First-principles data

(001) TmZrGa4 surface in I-4m2 | r2SCAN meta-GGA (remark: on the Tm side of (001)) | barrier to splitting gaseous N2 in r2SCAN 0.00 eV